First-principles data

HSE06@PBE run on Pb2MgSeTe2 [I4mm], (110) surface, 12.6 Å film finished: calculated band gap = 0.99 eV
PBE run on (100)-oriented HfZr5N6 surface [C2/m, monoclinic], thickness t = 13.8 Å finished: calculated band gap = 0.00 eV